RPA@r2SCAN gives ZrI2 in P-3m1 an energy difference ΔE with respect to the R3m phase of 135.2 meV atom⁻¹.
HSE06+D3(BJ) gives HgSbAs in C2/m (remark: doubtful: it includes the strain energy of another functional's geometry) an energy difference ΔE with respect to the R3m phase of 30.85 meV atom⁻¹.
SevenNet-0+D3(BJ) (machine-learned potential) predicts that ZnSnN2 in #160 (space group Cm before optimization) has an energy difference ΔE with respect to the R3m phase of 0.00 meV atom⁻¹.
non-SCC DFTB (tight binding) predicts that 4H-SiC in P63mc (started as P63mc (form 1)) has an energy difference ΔE with respect to the R3m phase of 2.32 meV atom⁻¹.